Simulation summary

formula & symmetry & functional & remark & result \\
\hline
tetragonal Ba$_2$ScNbO$_6$ & P4/mmm & hybrid DFT (HSE06) & - & computed band gap 1.67 eV \\
orthorhombic VTiSi$_4$ & F222 & DFT (PBEsol) & - & density of states within about 0.2 eV of the Fermi level 0.330 states/eV per atom \\
SiCO4 & Cmmm & PBE+D3(BJ) & - & longest distance from Si to its first shell of neighbours 1.668 Å \\
orthorhombic CaMgF$_4$ & Cmcm & DFT (r2SCAN) & doubtful: it includes the strain energy of another functional's geometry & energy relative to the Pmn21 structure -18.58 meV/atom \\
orthorhombic Ga & Cmce & DFT (LDA) & - & density of states within about 0.2 eV of the Fermi level 0.218 states/eV per atom \\
Cs2Ag2TiSe4 & P42/mcm & DFT (r2SCAN) & - & electron effective mass 0.92 electron masses \\
tetragonal TiWRu$_2$ & P4/mmm & DFT (r2SCAN) & - & volume 14.5 Å³ per atom \\
Zn2SSe & P3m1 & PET-OMat-S (machine-learned potential) & - & formation energy -0.75 eV per atom \\